DFT results

r²SCAN+rVV10 predicts that one CO molecule on free-standing graphene with a ten-atom hole (two fused rings) whose 8 rim atoms each carry one H (in its physisorption well) has a O-C bond length in the molecule of 1.135 Å, a maximum displacement magnitude u_max among sheet atoms of 0.16 Å and a total spin magnetic moment of 0.00 μ_B.